{"formula": "Zn8Te7S", "sg": "P3m1", "xc": "HSE06", "calculated band gap Eg [eV]": 1.92}
{"formula": "CsMgSbBr6", "sg": "P312", "case": "at 3 GPa", "xc": "BEEF-vdW", "cell volume per atom [Å³/atom]": 34.5}
{"formula": "Al3P2Bi", "sg": "P-4m2", "xc": "PBEsol", "remark": "without LO-TO splitting", "highest optical phonon frequency at Γ [cm⁻¹]": 415}
{"formula": "MgYCuP2", "sg": "P3m1", "xc": "PET-MAD-S 1.6 (machine-learned potential)", "lowest zone-centre optic mode frequency (negative when imaginary) [cm⁻¹]": 89.90, "average κL at 300 K [W/mK]": 2.447, "lattice contribution to the thermal conductivity normal to the c axis at 300 K [W/mK]": 2.885, "lattice thermal conductivity κL along c at 300 K [W/mK]": 1.572, "orientation-averaged phonon thermal conductivity at 300 K for isotopically pure material [W/mK]": 2.471}